Calculated properties

| Crystal | Case | Method | Remark | Result |
|---|---|---|---|---|
| O3 adsorbed on fluorinated rutile GeO2(110), with 5.6 terminal F and 5.6 bridging F per nm² | coverage 0.93 per nm², intact | r2SCAN+rVV10 | - | E_def,surf 0.00 eV; distortion energy of the adsorbate, E_dist,ads 0.00 eV; interaction energy between the distorted adsorbate and distorted surface -0.28 eV; ΔEc,nl on adsorption (nonlocal dispersion term) -0.14 eV; ZPE change on adsorption 0.03 eV; highest harmonic wavenumber of the adsorbate 1241 cm^-1 |
| SiMe3(NHSiMe3) adsorbed on hydroxylated monoclinic HfO2(-111), with 2.3 terminal OH, 2.3 bridging OH and 2.3 H2O per nm² | coverage 0.76 per nm², intact | r2SCAN+rVV10 | - | E_def,surf 0.14 eV; distortion energy of the adsorbate, E_dist,ads 0.10 eV; interaction energy between the distorted adsorbate and distorted surface -1.24 eV; ΔEc,nl on adsorption (nonlocal dispersion term) -0.61 eV |
| SiMe3(NHSiMe3) adsorbed on bare Cu(100) | coverage 0.99 per nm², intact | r2SCAN+rVV10 | - | E_def,surf 0.00 eV; distortion energy of the adsorbate, E_dist,ads 0.05 eV; interaction energy between the distorted adsorbate and distorted surface -0.88 eV; ΔEc,nl on adsorption (nonlocal dispersion term) -0.60 eV |
| SiH3 adsorbed on Si(111)-(1×1)-H with monolayer H termination of the top Si atoms | not dissociated, surface concentration 0.87E14 cm-2 | r2SCAN+rVV10 | at best metastable, as a reacted form is lower in r2SCAN+rVV10 | E_def,surf 0.03 eV; distortion energy of the adsorbate, E_dist,ads 0.00 eV; interaction energy between the distorted adsorbate and distorted surface -0.24 eV; ΔEc,nl on adsorption (nonlocal dispersion term) -0.15 eV; ZPE change on adsorption 0.06 eV; highest harmonic wavenumber of the adsorbate 2219 cm^-1 |
| Hf(NMe2)4 adsorbed on GaN(0001), with three F for every four top Ga atoms | not dissociated, surface concentration 0.95E14 cm-2 | r2SCAN+rVV10 | partly dissociated, with a bond stretched by over 18%; the slab has an unscreened polarization field; a bond of the surface opens | E_def,surf 3.37 eV; distortion energy of the adsorbate, E_dist,ads 3.14 eV; interaction energy between the distorted adsorbate and distorted surface -11.72 eV; ΔEc,nl on adsorption (nonlocal dispersion term) -1.13 eV |
| SiH2I2 adsorbate on F-modified α-cristobalite SiO2(101) (F: 4.9 nm⁻²) | not dissociated, surface concentration 0.61E14 cm-2 | r2SCAN+rVV10 | - | E_def,surf 0.01 eV; distortion energy of the adsorbate, E_dist,ads 0.00 eV; interaction energy between the distorted adsorbate and distorted surface -0.47 eV; ΔEc,nl on adsorption (nonlocal dispersion term) -0.31 eV; ZPE change on adsorption 0.01 eV; highest harmonic wavenumber of the adsorbate 2276 cm^-1 |